Formula  Symmetry  System  Functional  Remark  Isotropic ²⁹Si hyperfine parameter A_iso [MHz]  Axial spin-dipolar term b of the ²⁹Si A-tensor (A∥ = a_iso + 2b) [MHz]
diamond cubic Si  Fd-3m  interstitial vanadium (V, which isn't a vacancy), charge +1, spin 2, about D2d symmetry, nucleus: Si with 4 Si at 2.35 to 2.42 Å and 1 V at 2.75 Å, 2.75 Å from the atom with the most spin, mean of 2 alike  PBEsol on HSE06 geometries  the ground state is unsure; not a gapped ground state in this method; the isotropic part lacks core polarization  0.72  -2.32
4H-silicon carbide  P63mc, hexagonal  complex of a Si monovacancy and a H interstitial, 4H polytype, charge -1, spin 1, on the hexagonal site of Si, about C3v symmetry, nucleus: Si with 4 C at 1.83 to 1.90 Å, 1.83 Å from the atom with the most spin, mean of 3 alike  DD-PBE0 on HSE06 geometries  the isotropic part lacks core polarization  11.4  0.07
beta-silicon nitride  -  complex of Ti incorporated on the Si sublattice and a N monovacancy, charge -3, spin 1, on the N site with 3 Si at a mean 1.74 Å, about Cs symmetry, nucleus: Si with 4 N at 1.67 to 1.74 Å, 4.96 Å from the atom with the most spin, mean of 2 alike  PBEsol on HSE06 geometries  the ground state is unsure; the isotropic part lacks core polarization  -12.2  -0.60
low quartz (silica)  -  Pt interstitial, charge +1, spin 1/2, about C2 symmetry, nucleus: Si with 4 O at 1.59 to 1.68 Å, 2.92 Å from the atom with the most spin, mean of 2 alike  DFT-HSE06  the isotropic part lacks core polarization  1.25  -0.46